{"formula": "CrPS", "sg": "No. 31", "xc": "r²SCAN", "maximum local magnetic moment [μ_B]": 2.77, "magnetization [T]": 0.70, "ferromagnetic stabilization energy relative to the lowest competing magnetic order [meV per magnetic atom]": 20}
{"formula": "Mg6RuO8", "sg": "No. 225", "xc": "r²SCAN", "maximum local magnetic moment [μ_B]": 1.15, "magnetization [T]": 0.00}